First-principles data

1. ordered GeAs0.5P0.5 (space group Amm2, No. 38), 1/1 superlattice: DFT (r2SCAN) As–neighbour distance averaged over the 5 closest atoms 2.583 Å